First-principles data

r²SCAN molecular dynamics run on amorphous SiO2 (1.4 free OH nm⁻²), one impact of a neutral 25 eV H atom, impacting along the normal, with in-plane distances of 0.34 Å from O (0.6 Å below the surface top) and 1.46 Å from Si (1.2 Å below the surface top), at 0 K (remark: one trajectory, not a mean; a learned potential made the glass) finished: distance of closest approach between the projectile and any H atom = 1.03 Å, distance of closest approach between the projectile and any O atom = 0.57 Å, distance of closest approach between the projectile and any Si atom = 0.85 Å, maximum E_recoil over all O atoms of the slab = 2.47 eV, maximum E_recoil over all Si atoms of the slab = 1.14 eV, maximum E_recoil over all H atoms of the slab = 0.08 eV
r²SCAN-D4/SMD//B3LYP-D4 run on cleavage of the Si–Cl bond in Si(SiH3)3–Cl (a cluster model of halogen-etched silicon) by HF in aqueous solution, 4 extra explicit H2O, [etchant] = 1 M, associative pathway (remark: this method missed its lab check; the change with temperature is unreliable) finished: log10 of the reaction rate per bond in 1/s from the Eyring equation at 80 °C with 1 M etchant = 5.5
r²SCAN+rVV10 run on non-polar orthorhombic (Pbcn) HfO2 with Gd on 6.25% of the cation sites and compensating vacancies on 1.56% of the O sites, clamped to the polar phase's (111) plane at +2% biaxial strain, in its own lowest orientation, one quasi-random Hf30Gd2O63 cell finished: volume per cation = 35.91 Å3, σ_∥ (mean in-plane stress, tensile positive) = 3.5 GPa
r²SCAN + defect scattering theory run on LiAl (Fd-3m, cubic), rearranged defect that started as Cl on the Al site (remark: not checked against measurements; a host atom left its site as it relaxed) finished: specific residual resistivity (dilute limit) = 146 μΩ cm per at.%
r²SCAN+rVV10 run on pristine wurtzite ZnO(10-10), reaction InMe2* → InMe* + Me* (further dissociation; following InMe3 → InMe2* + Me*; the grafted In is bonded to two O of the surface), 1.34 nm² simulation cell finished: transition-state interatomic distance of the C–Zn bond made in the reaction = 1.97 Å, TS bond length of the In–C bond that is cleaved = 3.68 Å, lower bound on the imaginary frequency of the transition state = 30 cm^-1
LAK on r²SCAN geometries run on amorphous oxide with a metal composition of In:Ga:Zn = 2:1:3, O atom (bonded to 1 In, 1 Ga and 2 Zn; 2.74 Å from the defect) at an O vacancy (charge +2; the missing O was bonded to 2 In and 1 Zn; nearest metals Zn at 2.4 Å, Zn at 2.6 Å, In at 2.7 Å, In at 3.0 Å and In at 3.1 Å) (remark: such values missed their lab check; a learned potential made the glass) finished: ¹⁷O quadrupole coupling constant (C_Q) = -1.82 MHz
r²SCAN+rVV10 run on TaCl5 adsorbed on fluorinated bixbyite In2O3(111), with 3.4 bridging F per nm², coverage 0.56 per nm², intact (remark: not checked against measurements; a bond of the surface opens) finished: ΔE_ads (negative means binding) = -2.27 eV
ωB97X-D3(BJ) run on transition state of the gas-phase reaction MoCp2 + Si(OH)(CH3)(OSiH3)2 → MoH(OSi(CH3)(OSiH3)2)Cp2, triplet path; second reactant: a molecular model of a silanol beside a methyl; surface modeled: a low-k organosilicate finished: interatomic distance R(H-O) of the cleaving bond = 1.62 Å, Mayer bond order (MBO) of the H–O bond being broken = 0.11, distance between the Mo and H atoms of the bond being made = 1.69 Å, MBO of the forming Mo–H bond = 0.69, distance between the Mo and O atoms of the bond being made = 2.80 Å, MBO of the forming Mo–O bond = 0.20
r²SCAN run on non-polar orthorhombic (Pbcn) HfO2 with Al on 6.25% of the cation sites and Mo on 3.12% of the cation sites, stress-free, one quasi-random Hf29Al2MoO64 cell (remark: not checked against measurements) finished: min(a_pc, b_pc, c_pc) = 4.871 Å, intermediate pseudo-cubic cell parameter = 5.181 Å, longest pseudocubic lattice parameter = 5.701 Å
TASK on r²SCAN geometries run on 0.781 at.% Zn-substituted Ge (Fd-3m, impurity density 3.4×10²⁰ cm⁻³), regularly spaced neutral dopants, constrained to the pristine r2SCAN cell, no SO coupling, CBM assigned to the L point (remark: not checked against measurements; the mass is rough, as the band is strongly mixed) finished: band velocity at E_F normalised to the undoped value after correction for band folding by the dopant array = 0.94
RPBE-D3//r²SCAN+rVV10 run on CF adsorbed on Si(111)-(1×1)-H with monolayer H termination of the top Si atoms, coverage 0.87 per nm², reacted: CHF (with H from the surface, on Si) (remark: not checked against measurements) finished: reactive adsorption energy relative to the gas-phase molecule (negative = exothermic) = -3.14 eV
LAK on r²SCAN geometries run on hexagonal ZnO (P63mc) in which Mo substitutes for 1.39% of the Zn (dopant concentration 5.9×10²⁰ cm⁻³), periodic impurity array (q = 0), undoped r2SCAN latt. params., site sym. 3m, w/o SOC (remark: not checked against measurements) finished: calculated mean energy of the majority-spin in-gap impurity band above the valence band maximum = 0.67 eV, calculated onset of the in-gap majority-spin impurity band (VBM set to zero) = 0.66 eV, calculated height of the majority-spin in-gap dopant band top above the VB edge = 0.67 eV, in-gap impurity band filling (majority spin) = 100 %, in-gap IB weight on Mo (majority spin, ↑) = 68 %, proportion of the impurity-induced majority-spin gap states on the molybdenum atom's nearest neighbours = 20 %